{"compound": "Ga8Te2Se3S3", "space_group": "Cm", "method": "mBJ", "theoretical energy gap [eV]": 1.84}